Computed values

r2SCAN predicts that a Zn-on-Ga antisite neighboring a Sn substitutional on In in InGaZnO<sub>4</sub> (indium gallium zinc oxide) (P2/m) (Ga and Zn ordered in rows, charge 0, on the In site with 6 O at 2.17 to 2.23 Å, atom: Zn with 5 O at 1.97 to 2.29 Å, part of the defect) has a ground-state q<sub>Bader</sub>(Zn) of 1.33 e and a change in Zn Bader charge relative to the perfect crystal of 0.00 e. r²SCAN on r²SCAN+rVV10 geometries gives a surface Zn atom (bonded to 4 O; 1.3 Å below the adsorbate-free surface's top heavy atom; one of 2 alike) beside reacted EtOH (split into C2H5O (on Zn) and H (on O)) on hydroxylated wurtzite ZnO(0001), with 5.6 bridging OH per nm² (coverage 0.92 per nm²) (remark: the slab has an unscreened polarization field; other products may be lower) a Bader atomic charge q(Zn) in the electronic ground state of 1.29 e and a net Bader charge of the core-ionized zinc atom, core-hole charge included of 1.86 e.